First-principles data

We ran hybrid DFT (HSE06) on V_O defect in the interface region of a-La2O3 on a-HfO2 (z = 5.7 Å into a-La2O3 (z = 0 at interface 1), bonding neighbors: 4 La) (remark: one site in one model; shallow levels aren't counted; the defect moves or rebonds away from this site; includes a wider rearrangement of the stack; a charge that is stable in HSE06 wasn't tried in r2SCAN; a lower structure may be missing) and found that its energetically favored charge state with the Fermi level at the top of the valence band of amorphous La2O3 is 2 e and its charge state of lowest formation energy at the conduction band minimum of amorphous La2O3 is -2 e.
When V_O defect in the interface region of a-La2O3 on a-SiO2 (z = 3.1 Å into a-La2O3 (z = 0 at interface 1), bonding neighbors: 4 La) is calculated with DFT (r2SCAN) (remark: one site in one model; shallow levels aren't counted; a charge may be bound only by the small cell; a lower structure may be missing), the energetically favored charge state with the Fermi level at the top of the valence band of amorphous La2O3 is 2 e and the charge state of lowest formation energy at the conduction band minimum of amorphous La2O3 is -1 e.